* PbBi2Te4 [I-4m2]: DFT-PBEsol (remark: doubtful: it includes the strain energy of another functional's geometry) formation energy per atom -0.1 eV atom⁻¹ [experiment: PbBi2Te4 (R-3m): formation enthalpy = -168.5 kJ/mol (298 K)]
* Ag3Cu3Sn2 [Pmm2]: revTPSS (remark: doubtful: it includes the strain energy of another functional's geometry) formation energy per atom 0.0 eV atom⁻¹
* TaWS4 [P-6m2]: PBE+D3(BJ) formation energy per atom -1.1 eV atom⁻¹
* MgZn4S4Se [R3m]: MACE-MPA-0 (machine-learned potential) formation energy per atom -0.9 eV atom⁻¹